First-principles data

Task: estimate the PBEsol+DMFT result for tetragonal Al3Fe2Ca (P4/mmm, No. 123) (+3.38% shear strain between [110] and [001]).
Answer: largest long-lived d-shell local moment in the paramagnetic state 1.152 Bohr magnetons, largest equal-time local magnetic moment of any d shell 1.981 Bohr magnetons and ratio of the quasiparticle effective mass to the band mass 2.489